Task: estimate the LDA+SOC result for BAl3P3As (Pmm2).
Answer: computed minimum direct band gap 0.679 eV

Task: estimate the HSE result for AlBN2 (Pmn21).
Answer: computed minimum direct band gap 6.017 eV

Task: estimate the HSE result for ordered Sc0.4In0.4Al0.2N (C2/m).
Answer: computed minimum direct band gap 2.788 eV

Q: What does HSE give for AgIn2AsS2 (I-4m2) (pressurized to 2 GPa)?
A: The computed minimum direct band gap is 0.869 eV.